Calculated properties

Q: What does revPBE give for Ti2SrSnO6 in Amm2 (remark: doubtful)?
A: The average electron effective mass is 1.29 mₑ.

Q: What does LDA give for AlScO3 in R32 (on the lattice of InAlO3) (remark: doubtful)?
A: The average electron effective mass is 1.11 mₑ.

Task: estimate the HSE06@PBE result for B6As5N in P31m (on the lattice of B6P5N).
Answer: calculated energy gap 1.3 eV

Q: What does PBEsol give for Sn2Cu3Ag3 in Pmm2 (at 10 GPa)?
A: The volume per atom is 15 Å³ per atom.

Q: What does HSE06@PBE give for RbLuAsI in R3m (at 4 GPa)?
A: The calculated direct band gap is 2.523 eV.

Q: What does mBJ give for KLaTi2O6 in Fm-3m (remark: doubtful)?
A: The hole effective mass (harmonic mean over directions) is 1.495 mₑ.

Q: What does TPSS give for RuNbO4 in Cmmm?
A: The calculated energy gap is 0.0 eV.

Q: What does GFN1-xTB (tight binding) give for CSi2 in Imma?
A: The volume per atom is 15 Å³ per atom.

Task: estimate the PBEsol result for Pt3Pd3GeSi2 in Amm2 (-1.2% biaxial strain in the (001) plane).
Answer: volume per atom 14 Å³ per atom

Q: What does PBE give for V2Co9Ni12C6 in Fm-3m?
A: The magnetic moment is 0.2 μ_B/atom.

Task: estimate the HSEsol result for InScO3 in R32.
Answer: calculated energy gap 4.4 eV

Task: estimate the GW (G0W0@PBE) result for alpha-PbCsBr3 (-1.5% uniaxial strain along [110]).
Answer: calculated energy gap 2.3 eV